DFT results

formula	case	method	remark	result
amorphous SiO2 with 4.1 OH per nm²	reaction O-H* + Mo(cht)(CO)3 → O-Mo(CO)3(cht·H)* (Mo(cht)(CO)3 = tricarbonyl(cycloheptatriene)molybdenum) at a full inhibitor layer of bis(dimethylamino)dimethylsilane (bound by SiMe2(NMe2)2 + H* → SiC4H12N* + C2H7N; 2.1 per nm²), 1.45 nm² cell	r2SCAN+rVV10	one patch of a glass that a learned potential made; the slab has a lower form	reacting H-C distance at the transition state 1.34 Å; reacting Mo-O distance at the transition state 2.32 Å; reacting O-H distance at the transition state 1.27 Å; reacting Mo-C distance at the transition state 3.27 Å
a-HfO2 slab with 6.7 surface OH per nm²	reaction [C6H5N]H* + Ru(EtCp)2 → [C6H5N]Ru(EtCp)* + EtCpH (Ru(EtCp)2 = bis(ethylcyclopentadienyl)ruthenium) at a full inhibitor layer of aniline (bound by aniline + OH* → C6H6N* + H2O; 4.2 per nm²), less one molecule per cell,, 1.19 nm² cell	r2SCAN+rVV10	one patch of a glass that a learned potential made	reacting H-C distance at the transition state 1.33 Å; reacting Ru-N distance at the transition state 2.18 Å; reacting N-H distance at the transition state 1.34 Å; reacting Ru-C distance at the transition state (shortest of 5) 2.13 Å; reacting Ru-C distance at the transition state (longest of 5) 3.13 Å
amorphous Al2O3 with 7.2 OH per nm²	reaction O-H* + AlMe3 → O-AlMe2* + CH4 (AlMe3 = trimethylaluminium) at a full inhibitor layer of bis(dimethylamino)dimethylsilane (bound by SiMe2(NMe2)2 + H* → SiC4H12N* + C2H7N; 1.8 per nm²), 1.11 nm² cell	r2SCAN+rVV10	one patch of a glass that a learned potential made; the slab has a lower form	reacting H-C distance at the transition state 1.58 Å; reacting Al-O distance at the transition state 1.87 Å; reacting O-H distance at the transition state 1.09 Å; reacting Al-C distance at the transition state 2.23 Å